First-principles data

When a Ga atom (bonded to 5 O; 2.41 Å from the defect) at an O vacancy (charge 0; the missing O was bonded to 4 Ga; nearest metals Ga at 1.5 Å, Ga at 2.0 Å, Ga at 2.3 Å, Ga at 2.4 Å and Ga at 3.3 Å) in amorphous ternary oxide containing indium and gallium in a mole ratio of 1 to 5 is calculated with HSE06 on r2SCAN geometries (remark: such values missed their lab check; a learned potential made the glass), the ⁷¹Ga quadrupole coupling C_Q (eQV_zz/h) is -14.0 MHz.
We ran HSE06 on r2SCAN geometries on a Ga atom (bonded to 5 O; 2.84 Å from the defect) at interstitial H (charge -1; as a hydroxyl; nearest metals Ga at 2.5 Å, Ga at 2.8 Å, Ga at 2.8 Å, Ga at 2.8 Å and Zn at 3.2 Å) in amorphous ternary oxide containing gallium and zinc in a mole ratio of 5 to 1 (remark: such values missed their lab check; a learned potential made the glass; metals trap two of the electrons) and found that its ⁷¹Ga quadrupole coupling C_Q (eQV_zz/h) is 7.4 MHz.
We ran LAK on r2SCAN geometries on a Ga atom (bonded to 5 O; 3.03 Å from the defect) at interstitial H (charge -1; as a hydroxyl; nearest metals Ga at 2.4 Å, Ga at 2.6 Å, Ga at 3.0 Å, Ga at 3.4 Å and Ga at 3.4 Å) in amorphous Ga2O3 (remark: such values missed their lab check; a learned potential made the glass; metals trap two of the electrons; includes a lasting rearrangement of the glass) and found that its ⁷¹Ga quadrupole coupling C_Q (eQV_zz/h) is -17.1 MHz.
When a Ga atom (bonded to 4 O; 2.23 Å from the defect) at interstitial H (charge +1; as a hydroxyl; nearest metals Ga at 2.2 Å, Ga at 2.4 Å, Ga at 2.6 Å, Ga at 3.1 Å and Zn at 3.3 Å) in amorphous ternary oxide containing gallium and zinc in a mole ratio of 2 to 1 is calculated with LAK on r2SCAN geometries (remark: such values missed their lab check; a learned potential made the glass), the ⁷¹Ga quadrupole coupling C_Q (eQV_zz/h) is -11.1 MHz.